First-principles data

BeMgGe₂P₄ (C2)
functional: MACE-MPA-0 (machine-learned potential)
mixing enthalpy with respect to I4̄2d MgGeP₂ and I4̄2d BeGeP₂: 44.59 meV per atom

WMoSSe3 (P2/m), sheet, 1 layer
functional: MS1
remark: doubtful
EA: 3.61 eV

La₄Si₃ (I4̄3d), substitutional Ca impurity at the La site (Ca(La)), with 12.5% calcium
functional: r2SCAN meta-GGA
DOS within ~0.4 eV of E_F: 0.654 states/eV per atom

(010)-oriented ordered Ga₀.₅Al₀.₅As₀.₂₅Sb₀.₇₅ surface (Cm), 6.4 Å thick
functional: r2SCAN meta-GGA
γ_surf: 0.66 J m-2